Ru(cymene)(chd) adsorbed on Ru(10-15), chd: 1,3-cyclohexadiene, cymene: p-cymene / detailed balance with unit sticking on RPBE//rev-vdW-DF2 (remark: the same calculation in rev-vdW-DF2 missed its lab check on binding energies) / log10(k<sub>d</sub>/s⁻¹) for desorption at 200 °C -3.5 / log10(k<sub>d</sub>/s⁻¹) for desorption at 300 °C 0.5 / log10(k<sub>d</sub>/s⁻¹) for desorption at 400 °C 3.3
C<sub>2</sub>H<sub>6</sub> on the mixed aluminum/rhodium-terminated RhAl (110) surface / detailed balance with unit sticking on rev-vdW-DF2 (remark: this method missed its lab check on binding energies) / log10(k<sub>d</sub>/s⁻¹) for desorption at 200 °C 11.8 / log10(k<sub>d</sub>/s⁻¹) for desorption at 300 °C 12.1 / log10(k<sub>d</sub>/s⁻¹) for desorption at 400 °C 12.3
1,3-cyclohexadiene adsorbed on Mo(111), chd: 1,3-cyclohexadiene / detailed balance with unit sticking on r2SCAN+rVV10//rev-vdW-DF2 (remark: the same calculation in rev-vdW-DF2 missed its lab check on binding energies) / log10(k<sub>d</sub>/s⁻¹) for desorption at 200 °C -12.2 / log10(k<sub>d</sub>/s⁻¹) for desorption at 300 °C -7.0 / log10(k<sub>d</sub>/s⁻¹) for desorption at 400 °C -3.3
WOF<sub>2</sub>(ads) on W(110) / detailed balance with unit sticking on r2SCAN+rVV10//rev-vdW-DF2 (remark: the same calculation in rev-vdW-DF2 missed its lab check on binding energies) / log10(k<sub>d</sub>/s⁻¹) for desorption at 200 °C -35.4 / log10(k<sub>d</sub>/s⁻¹) for desorption at 300 °C -26.2 / log10(k<sub>d</sub>/s⁻¹) for desorption at 400 °C -19.7
SiCl3N(C(CH3)(NCH3))(CH3) adsorbed on Ni/Si-terminated NiSi(111) / detailed balance with unit sticking on r2SCAN+rVV10//rev-vdW-DF2 (remark: the same calculation in rev-vdW-DF2 missed its lab check on binding energies; a lower, chelated state may have been missed) / log10(k<sub>d</sub>/s⁻¹) for desorption at 200 °C 5.2 / log10(k<sub>d</sub>/s⁻¹) for desorption at 300 °C 7.8 / log10(k<sub>d</sub>/s⁻¹) for desorption at 400 °C 9.6
Al(CH3)2Cp adsorbed on Al-terminated RuAl(100) / detailed balance with unit sticking on optB88-vdW//rev-vdW-DF2 (remark: the same calculation in rev-vdW-DF2 missed its lab check on binding energies) / log10(k<sub>d</sub>/s⁻¹) for desorption at 200 °C 2.1 / log10(k<sub>d</sub>/s⁻¹) for desorption at 300 °C 5.1 / log10(k<sub>d</sub>/s⁻¹) for desorption at 400 °C 7.3
SiH<sub>3</sub>N(CH<sub>3</sub>)<sub>2</sub> adspecies on the Si termination of tetragonal MoSi<sub>2</sub>(112) / detailed balance with unit sticking on r2SCAN+rVV10//rev-vdW-DF2 (remark: the same calculation in rev-vdW-DF2 missed its lab check on binding energies) / log10(k<sub>d</sub>/s⁻¹) for desorption at 200 °C 4.2 / log10(k<sub>d</sub>/s⁻¹) for desorption at 300 °C 6.6 / log10(k<sub>d</sub>/s⁻¹) for desorption at 400 °C 8.2
CH3CCH adsorbed on Co/Si-terminated CoSi2(110) / detailed balance with unit sticking on r2SCAN+rVV10//rev-vdW-DF2 (remark: the same calculation in rev-vdW-DF2 missed its lab check on binding energies) / log10(k<sub>d</sub>/s⁻¹) for desorption at 200 °C -11.9 / log10(k<sub>d</sub>/s⁻¹) for desorption at 300 °C -6.7 / log10(k<sub>d</sub>/s⁻¹) for desorption at 400 °C -3.1